| Compound | Space group | Theory | Remark | ΔE_mix vs. P-4m2 In2GaP3 and P-4m2 In2GaSb3 [meV/atom] |
|---|---|---|---|---|
| In4Ga2SbP5 | C2 | HISS+SOC | doubtful: it includes the strain energy of another functional's geometry | 34.72 |